Computed values

ωB97X-D3(BJ) run on transition state for the gas-phase ligand-exchange reaction NbBr₅ + Si₂H₆ → NbHBr₄ + SiH₃SiH₂Br, on the singlet potential energy surface finished: r_Si–Br (forming bond) = 2.46 Å, Mayer bond order (MBO) of the Si–Br bond being formed = 0.65
ωB97X-D3(BJ) run on gas-phase reaction SiBr₄ + HCl → SiBr₃Cl + HBr finished: Si–Br interatomic distance for the bond that reacts in the first reactant = 2.18 Å, MBO(Si–Br) for the reacting bond in the first reactant = 1.26, Hirshfeld atomic charge on silicon in reactant 1 = 0.25 e, d(H–Cl) of the reacting bond in the second reactant = 1.28 Å, Mayer bond order of the reacting H-Cl bond in the second reactant = 0.99